DFT results

- Rb4O8ICl3 (space group Imm2): DFT-PBEsol hole mass (harmonic mean over directions) 1.692 m_e, energy of mixing from RbO2Cl and RbO2I in the Cmcm structure 11.29 meV/atom